DFT-PBEsol run on isoferroplatinum (FePt3) (remark: not the ground state; doubtful) finished: orbital moment m_orb of the most strongly magnetic element = 0.078 μB
DFT-r2SCAN run on NbRu4Al3 (#141) finished: theoretical density = 8.622 g/cm³, mean nearest-neighbor separation = 2.611 Å, lattice constant a = 6.058 Å, lattice constant c = 12.13 Å
MEAM (force field) run on Pd5Cu (#65), (001) plane strained biaxially by +1.5%, remaining dimensions unchanged finished: strain energy Es = 7.365 meV per atom, mean in-plane stress (negative in compression) = 5.351 GPa
PET-OMat-S (machine-learned potential) run on LaLu5Ru4Ni2 (#139) finished: Hill-averaged shear modulus GH = 45.06 GPa, VRH Young's modulus = 118.4 GPa, C11 = 165.1 GPa, C12 = 90.72 GPa, C13 = 65.41 GPa, C33 = 179.6 GPa
r2SCAN+rVV10 run on HfZrWSe6 (#149) finished: formation energy from the elements = -1.1 eV atom⁻¹
DFT-r2SCAN run on TaAs2 (#12), [010], [001] shear strain component = +2.25% finished: mean nearest-neighbor separation = 2.596 Å, shortest center-to-vertex distance in the As coordination polyhedron = 2.432 Å, longest As–X distance (X = first-shell neighbor) = 2.902 Å
DFT-PBEsol run on PbHg2Te3 (#164), at p = 1 GPa finished: atomic volume = 28 A^3/atom
DFT-HSE06 run on InAlAsSb (#123), with the lattice vectors of InGaAsSb finished: computed E_gap = 0.0 eV